Crystal  Symmetry  Case  Functional  Remark  Result
N_O substitutional defect near the SiO2/GaN interface, polar-face model  -  amorphous SiO2 on GaN(0001) (Ga face), interface no. 1, 1.3 Å from the interface into the SiO2, nearest neighbours 1 Ga + 1 Si  r2SCAN  one site in one model; a metastable level in HSE06; the same calculation in HSE06 missed its lab check  thermodynamic charge transition level ε(+1/0) referenced to the GaN valence band maximum 0.42 eV
cubic C  #227  substitutional Si on the C site at a perfect 60° dislocation, Burgers vector 1/2⟨110⟩, line along ⟨110⟩, glide plane (111), core structure: glide set, with a 5/7 ring and its core atoms paired along the line, one defect per 10.1 Å of line  HSE06 on r²SCAN geometries  not checked against measurements  lowest-formation-energy charge state in the dislocation core, E_F at midgap 0.00 e; thermodynamically stable defect charge state in bulk, midgap Fermi level 0.00 e; charge transition level ε(0/-1) at the dislocation core, relative to the bulk VBM 3.60 eV
rupture of the Si–O bond of the HSQ model compound SiH2(OSiH3)–OSiH3 by the F⁻ anion in aqueous media  -  explicit solvation by 3 further H2O, 1 mol dm⁻³ etchant, by an associative mechanism  DLPNO-CCSD(T)/CBS//B3LYP-D4 plus ωB97M-V/SMD solvation  this method missed its lab check; the change with temperature is unreliable; rough, as its top isn't a saddle  log₁₀(k_TST/s⁻¹) per bond (80 °C, [etchant] = 1 M) 0.7
zinc blende AlN co-doped with 16.7% Ga and 16.7% La on the cation sites  -  zero pressure, one Al32Ga8La8N48 SQS  r²SCAN+rVV10  -  effective number of nearest neighbors of N 3.4; mean bond length around N 1.930 angstrom